Simulation summary

Q: What does GGA-PBEsol give for δ3-molybdenum mononitride (-4.5% [0001] uniaxial strain, lateral dimensions fixed)?
A: The E_strain is 52.93 meV per atom and the longitudinal stress in uniaxial tension (+) or compression (−) is -39.23 GPa.

Task: estimate the MACE-MPA-0+D3(BJ) (machine-learned potential) result for ordered Sb₂S₁.₅Te₁.₅ in C2/m, no. 12 (ε_biax = -1% in the (001) plane).
Answer: E_strain 0.769 meV per atom and average of the two in-plane principal stresses (tension taken as positive) -0.441 GPa

Q: What does PET-MAD-S 1.6 (machine-learned potential) give for the sodium vanadium nitride Na₃V₆N₁₁ in P4bm, no. 100 ((100)-plane biaxial strain: +3.6%, cell clamped out of plane)?
A: The E_strain is 14.26 meV per atom and the average of the two in-plane principal stresses (tension taken as positive) is 4.402 GPa.

Q: What does SevenNet-0 (machine-learned potential) give for the lithium calcium cadmium germanide Li₄CaCdGe₂ in R3̄m, no. 166 (ε_biax = +1% in the (0001) plane)?
A: The E_strain is 0.810 meV per atom and the average of the two in-plane principal stresses (tension taken as positive) is 0.722 GPa.

Q: What does MACE-MPA-0 (machine-learned potential) give for ordered Cd₀.₅Zn₀.₅Te in P4̄m2, no. 115 (-1% [100] uniaxial strain)?
A: The E_strain is 0.457 meV per atom and the longitudinal stress in uniaxial tension (+) or compression (−) is -0.441 GPa.

Q: What does MACE-MPA-0 (machine-learned potential) give for tantalum pentoxide in Pbam, no. 55 (ε_biax = +1.2% in the (010) plane) (remark: doubtful: it relaxed to a cell whose proportions differ from the given one's by over 8%)?
A: The E_strain is 1.259 meV per atom and the average of the two in-plane principal stresses (tension taken as positive) is 0.947 GPa.

Task: estimate the MACE-MPA-0 (machine-learned potential) result for a 2D sheet of Sc₂SeTe₂ (+1.2% in-plane uniaxial strain perpendicular to the shortest lattice vector).
Answer: E_strain 0.851 meV per atom and uniaxial stress (tension positive) 0.794 N/m

Q: What does rev-vdW-DF2 give for PbSnO2 in P4mm (+1.2% biaxial strain in the (001) plane)?
A: The E_strain is 2.117 meV per atom and the average of the two in-plane principal stresses (tension taken as positive) is 1.573 GPa.

Q: What does PET-OMat-S (machine-learned potential) give for the barium lead hafnium oxide Ba₂PbHf₃O₉ in P4/mmm, no. 123 (ε_biax = +1.5% in the (110) plane)?
A: The E_strain is 6.348 meV per atom and the average of the two in-plane principal stresses (tension taken as positive) is 4.492 GPa.

Q: What does PET-MAD-S 1.6 (machine-learned potential) give for Al5InN4As2 in Cm (+1.2% uniaxial strain along [001])?
A: The E_strain is 0.941 meV per atom and the longitudinal stress in uniaxial tension (+) or compression (−) is 1.716 GPa.

Task: estimate the DFT-LDA result for CdBaPF in P4/nmm, no. 129 (ε_biax = +3% in the (001) plane).
Answer: E_strain 11.05 meV per atom and average of the two in-plane principal stresses (tension taken as positive) 2.784 GPa

Task: estimate the GGA-PBE result for akimotoite (MgSiO3) in R-3 (+3% biaxial strain in the (0001) plane).
Answer: E_strain 25.36 meV per atom and average of the two in-plane principal stresses (tension taken as positive) 14.30 GPa

Task: estimate the DFT-LDA result for HfZrS4 in P-3m1 (-0.8% biaxial strain in the (0001) plane).
Answer: E_strain 1.563 meV per atom and average of the two in-plane principal stresses (tension taken as positive) -1.412 GPa

Task: estimate the DFT-LDA result for a 2D sheet of bismuth sulfide (+1.5% uniaxial strain along the shortest lattice vector).
Answer: E_strain 1.400 meV per atom and uniaxial stress (tension positive) 1.084 N/m

Task: estimate the r²SCAN result for Ca₄GeN₄ in P2₁/c, no. 14 ((010)-plane biaxial strain: +3%, cell clamped out of plane).
Answer: E_strain 17.92 meV per atom and average of the two in-plane principal stresses (tension taken as positive) 5.767 GPa

Task: estimate the PET-MAD-S 1.6 (machine-learned potential) result for ordered W₀.₅Mo₀.₅GeSi in Amm2, no. 38 (ε_biax = +1% in the (001) plane).
Answer: E_strain 3.663 meV per atom and average of the two in-plane principal stresses (tension taken as positive) 4.119 GPa